When Ga2In2B4AsP7 in P1, #1 is calculated with MACE-MPA-0+D3(BJ) (machine-learned potential), the shear modulus (Hill average) is 39.15 GPa, the Young's modulus (Hill average) is 103.2 GPa, the highest zone-centre vibration of the computed cell is 508.1 cm⁻¹, the energy of mixing from InGaB2As4 and InGaB2P4 in the Cm structure is -1.718 meV/atom, the Poisson's ratio (Hill average) is 0.319 and the Vickers hardness (empirical estimate) is 5.912 GPa. When TlSe-type InKS2 is calculated with MGGAC, the mean electron mass is 0.34 m_e. When Ge substituting for In in Sc2InN3 in P2/m (1 in 4) is calculated with r2SCAN, the lattice constant a is 5.574 Å, the lattice constant b is 3.197 Å, the lattice constant c is 7.830 Å, the mean distance from the doped site to its 6 nearest neighbours is 2.205 Å and the change in volume per atom is -1.552 %. We ran r2SCAN on a neutral missing Al atom (site 2 of 2) in ordered In0.25Ga0.25Al0.5P in R3m, #160 (32-atom host supercell) (remark: doubtful: the moment doesn't fit the electron count, so bands are partly filled on this k-mesh) and found that its net spin moment of the cell is 1.655 μB and its largest spin moment on one atom is 0.253 μB. When Pt9Fe2Sc in P4/mmm, #123 is calculated with PET-OMat-S (machine-learned potential) (remark: not the ground state), the shear modulus (Hill average) is 81.70 GPa, the Young's modulus (Hill average) is 215.4 GPa, the elastic constant C11 is 270.0 GPa, the elastic constant C12 is 162.0 GPa, the elastic constant C13 is 161.3 GPa and the elastic constant C33 is 267.3 GPa. When Cd substituting for Bi in Y2Ge2Bi in P4/mbm (1 in 6) is calculated with r2SCAN, the density of states within about 0.4 eV of the Fermi level is 0.446 states/eV per atom. When Al5WTi6(010) surface in Cmmm, #65 (t_film = 18.5 Å) is calculated with PBEsol, the work function is 4.4 eV. We ran MACE-MPA-0 (machine-learned potential) on Zr2HfO in C2/c, #15 and found that its shear modulus (Hill average) is 57.69 GPa, its Young's modulus (Hill average) is 153.1 GPa, its highest zone-centre vibration of the computed cell is 406.7 cm⁻¹, its energy of mixing from Zr3O and Hf3O in the R-3c structure is 9.827 meV/atom, its Poisson's ratio (Hill average) is 0.327 and its longitudinal speed of sound in a polycrystal is 5.077 km/s. When the (100) surface of SrScAs in P4/nmm (6.4 Å film) is calculated with r2SCAN (remark: doubtful), the work function is 3.1 eV. We ran HSE06 on Sr6TiMnSn2O14 in Amm2 and found that its mean electron mass is 0.47 m_e. When Pt substituting for Ag in AgGeTaO5 in C2/c, #15 (1-in-4 replacement) is calculated with r2SCAN, the lattice constant a is 6.627 Å, the lattice constant b is 9.190 Å, the lattice constant c is 7.476 Å, the mean distance from the doped site to its 7 nearest neighbours is 2.610 Å and the change in volume per atom is -1.721 %. When Cu3ZrHf(010) surface in Cmcm, #63 (t_film = 12.6 Å) is calculated with r2SCAN, the work function is 3.4 eV. When Ga4Ru3FeIn4 in Imm2, #44 is calculated with PET-OMat-S (machine-learned potential), the bulk modulus is 83 GPa. We ran r2SCAN on W substituting for Zr in ZrIr2Pd in P4/mmm (1 in 8) and found that its density of states within about 0.4 eV of the Fermi level is 0.640 states/eV per atom. We ran HSEsol on CrCu8 in I4/mmm and found that its calculated band gap is 0.0 eV. We ran r2SCAN on a neutral Y-on-Ir antisite defect in Ir2RuY4 in R-3m, #166 (28-atom host supercell) and found that its mean outward shift of the defect site's first shell of neighbours is 0.218 Å and its largest shift of a host atom is 0.439 Å. When an atomically thin sheet of NbMoVS6 in Cm, #8 (1 monolayer) is calculated with LDA, the electron affinity is 6.1 eV. We ran r2SCAN on a thin (110)-oriented layer of AgW6 (≈8-Å-thick layer, film plane {521} in the underlying cubic frame, outermost W exchanged for Ta) and found that its density of states within about 0.2 eV of the Fermi level is 0.753 states/eV per atom. When a neutral missing Zn atom (14-fold site) in Zn3Cu2Ta in P4/mmm, #123 (24-atom supercell, referenced to the pure elements) is calculated with PBEsol, the defect formation energy is 1.5 eV. We ran r2SCAN on Pd2Nb3 in I4/mmm, #139 and found that its lattice constant a is 2.800 Å, its lattice constant c is 21.09 Å, its density is 9.873 g/cm³, its mean distance to the nearest neighbour is 2.800 Å and its shortest distance between two atoms is 2.800 Å. When Nb0.6Pd0.4 (alloy, α-Mn type, I-43m) is measured, the density is 10.2 g/cm³. When LaInZnTeSe2 in Pm is calculated with PBEsol, the hole mass (harmonic mean over directions) is 0.725 m_e, the shear modulus (Hill average) is 15.09 GPa, the Young's modulus (Hill average) is 37.65 GPa, the highest zone-centre vibration of the computed cell is 206.3 cm⁻¹, the energy of mixing from LaInZnTe3 and LaInZnSe3 in the P21/m structure is -1.321 meV/atom and the Poisson's ratio (Hill average) is 0.248. We ran PBEsol on Na3Sr3P2Sb in P-62m and found that its hole mass (harmonic mean over directions) is 0.358 m_e. When a neutral missing O atom (6-fold site) in NbLaBa2O6 in I4/m, #87 (40-atom host supercell) is calculated with r2SCAN (remark: doubtful: the moment doesn't fit the electron count, so bands are partly filled on this k-mesh), the calculated widest gap near the Fermi level is 2.507 eV and the calculated gap between filled and empty levels is 0.000 eV. We ran r2SCAN+SOC on MoV6(100) surface in C2/m, #12 (t_film = 13.3 Å) and found that its surface energy is 3.0 J/m2. When a neutral missing Sc atom in Al3Co4Sc in P4/mmm, #123 (32-atom host supercell) is calculated with MS1, the density of states within about 0.4 eV of the Fermi level is 0.263 states/eV per atom. We ran r2SCAN on ordered Zn0.5Cd0.5SnAs2 in I-4, #82 and found that its energy of formation is -0.2 eV/atom. We ran r2SCAN on the (10-11) surface of PdCu2Sn4 in R-3m (3.7 Å film) and found that its mean distance to the nearest neighbour is 2.559 Å, its distance between the film's outermost nuclei is 2.365 Å and its shortest distance between two atoms is 2.522 Å. We ran HSE06 on SnAg5Se6(010) surface in C2/m, #12 (t_film = 5.8 Å) and found that its density of states within about 0.2 eV of the Fermi level is 0.320 states/eV per atom. When CoFe2(11-20) surface in P-6m2, #187 (t_film = 3.6 Å) is calculated with HSE06, the largest spin moment on one atom is 3.319 μB. When GaAgAu2Sc4(11-20) surface in R-3m, #166 (t_film = 11.9 Å) is calculated with PBEsol, the surface energy is 1.3 J/m2. When ordered Cd0.75Zn0.25Te in I-42m, #121 is calculated with RS-DDH, the calculated widest gap near the Fermi level is 1.447 eV and the calculated gap between filled and empty levels is 1.447 eV. We ran PBEsol on a neutral Ga-on-Zn antisite defect (site 1 of 3) in Ga3Zn4Ba2Ge in C222, #21 (30-atom host supercell) and found that its density of states within about 0.4 eV of the Fermi level is 0.411 states/eV per atom.